Simulation summary

WV₃N₄ (space group No. 25)
functional: DFT-PBEsol
lowest zone-center optical phonon frequency (negative if imaginary): 222.6 cm-1
electron-phonon coupling strength λ: 0.131
electron mean free path λ (300 K): 17.47 nm